We ran r2SCAN+rVV10 on Ta3SiTe6 (Pnma) and found that its barrier height for layer gliding is 2.56 meV Å⁻² and its interlayer slip barrier (harder-to-shear interface if there are two) is 2.56 meV Å⁻².
We ran the study of adsorption in BEEF-vdW (on RPBE's structures) on the (301) surface of Ti2NbPt6 (Immm) (slab: large) and found that its Bayesian error estimate σ for the adsorption energy of hydrogen (BEEF-vdW) is 0.14 eV.
We ran RPBE on the (100) surface of KRu4Sb12 (Im-3) (slab: large) and found that its OH adsorption energy using the revised PBE functional of Hammer, Hansen and Nørskov is -0.12 eV, its OOH adsorption energy using the revised PBE functional of Hammer, Hansen and Nørskov is 3.16 eV and its DFT-RPBE adsorption energy of OH relative to that of OOH is -3.28 eV.
We ran DFT-r2SCAN on a He interstitial (He$_{\mathrm{i}}$) in Ta$_6$Ir$_7$Ge$_2$As$_5$ (P1, #1) and found that its total magnetic moment of the cell with one extra He atom relative to the pristine cell is 0.00 Bohr magnetons.
When BaYCuTe$_2$Se (Cmcm, #63) is calculated with r2SCAN+rVV10, the total magnetic moment per atom is 0.00 μB per atom.
When an ErPt$_5$Ga$_2$(114) slab (I4/mmm, #139) is calculated with RPBE, the RPBE E$_{ads}$(CO$_2$, molecular) is -0.51 eV.
When an ordered Ta$_{1.5}$Nb$_{0.5}$Si(100) slab (Cmmm, #65) is calculated with DFT-PBEsol, the γ$_{surf}$ is 2.85 J/m².
When CsLa$_3$Te$_4$ (R$\bar{3}$m, #166) is calculated with r2SCAN+rVV10, the mass density is 5.79 g/cm³, the E$_{compound}$ − E$_{competing}$ phases is 7 meV per atom, the cohesion energy is 4.73 eV atom⁻¹ and the DOS(E$_F$) is 0.45 per eV per atom.
When Eu$_2$RuH$_6$ (Fm$\bar{3}$m, #225) is calculated with r2SCAN+rVV10, the ΔH$_f$ is -0.70 eV atom⁻¹.
We ran DFT-r2SCAN on La$_2$GaSe (Cmcm, #63) and found that its total magnetic moment per atom is 0.00 μB per atom.
When W5ReC6 (P-62m) is calculated with DFT-r2SCAN, the mass density is 15.79 g/cm³, the E$_{compound}$ − E$_{competing}$ phases is 6 meV per atom, the cohesion energy is 7.91 eV atom⁻¹ and the DOS(E$_F$) is 0.12 per eV per atom.
We ran DFT-r2SCAN on Al$_4$Si$_3$O$_{12}$ (P2$_1$2$_1$2, #18) and found that its volume per atom is 9.1 Å3/atom.
We ran DFT-HSE06 on KB$_4$CN$_3$ (P$\bar{6}$m2, #187) and found that its calculated VBM–CBM gap is 2.01 eV.
We ran DFT-r2SCAN on Hf$_5$ZrN$_5$ (C2/m, #12) and found that its volume per atom is 12.7 Å3/atom.
We ran DFT-r2SCAN on Sc$_2$ZnS (Cmcm, #63) and found that its G-modulus is 51 GPa and its Young's modulus (Y) is 129 GPa.
We ran r2SCAN+rVV10 on AlOCl (Pmmn) and found that its G-modulus is 38 GPa and its Young's modulus (Y) is 93 GPa.
We ran DFT-HSE06 on Mg4As2Te (Fd-3m) and found that its calculated minimum direct band gap is 1.87 eV and its calculated band gap with SOC is 1.76 eV.
When Ag12Ti5SnS18 (P1) is calculated with r2SCAN+rVV10, the incompressibility is 77 GPa.
When K2BiInS4 (P2/c) is calculated with DD-r2SCANH with spin-orbit coupling, the difference between the lowest direct and fundamental band gaps (E$_{dir}$ − E$_g$) in DD-r2SCANH is 0.32 eV.
When Ca$_2$HfTiO$_6$ (R3, #146) is calculated with r2SCAN+U, the total magnetic moment per atom is 0.00 μB per atom.
When Heusler ScPt$_2$Al is calculated with DFT-PBEsol, the total magnetic moment per atom is 0.00 μB per atom.
We ran DFT-r2SCAN on Ti2Ir2PtZn (Cmmm) and found that its calculated VBM–CBM gap is 0.00 eV.
We ran DFT-r2SCAN on a beta-FeB(210) slab (Pnma, #62) and found that its r²SCAN adsorption energy E$_{ads}$ of molecularly adsorbed NH$_3$ is -0.98 eV.
When a Zn$_{24}$S$_{23}$(010) slab (Pm, #6) is calculated with DFT (LDA), the γ$_{surf}$ is 0.61 J/m².
We ran a fit to the RPA's screening (on r2SCAN's bands) on MgAl$_2$O$_4$ spinel (Fd$\bar{3}$m, #227) and found that its reciprocal screening length is 1.47 Å⁻¹.
When LuIr$_3$Sn$_2$ (Imma, #74) is calculated with DFT-r2SCAN, the ΔH$_f$ is -0.32 eV atom⁻¹.
We ran DFT-HSE06 on Sr$_5$GdYAl(BO$_3$)$_6$ (P1, #1) and found that its calculated VBM–CBM gap is 2.04 eV.
When InAsSe$_3$ (Cmc2$_1$, #36) is calculated with r2SCAN+rVV10, the ΔH$_f$ is -0.40 eV atom⁻¹.
When ScHf$_8$TiN$_{12}$ (Cm, #8) is calculated with DFT-r2SCAN, the total magnetic moment per atom is 0.00 μB per atom.
We ran DFT-HSE06 on SrGa$_2$O$_4$ (Pnma, #62) and found that its calculated minimum direct band gap is 4.68 eV.
We ran r2SCAN+U on Ni$_3$GeV$_4$O$_{16}$ (P$\bar{1}$, #2) and found that its ΔH$_f$ is -1.87 eV atom⁻¹.
When Sm$_2$Mg$_2$NiCuBi$_4$ (R3m, #160) is calculated with HSE06+D3 (remark: 4f levels left out), the calculated VBM–CBM gap is 0.00 eV.